Simulation summary

crystal, case, method, shortest nonbonded distance from adsorbate H to surface S [Å], largest change in C-H bond length on adsorption [Å]
"CH4 on zinc-blende ZnS(110) covered by one H2S per top-layer Zn, one third dissociated to SH + H", "adsorbed without dissociation, 0.82/nm²", r²SCAN+rVV10, 3.10, 0.003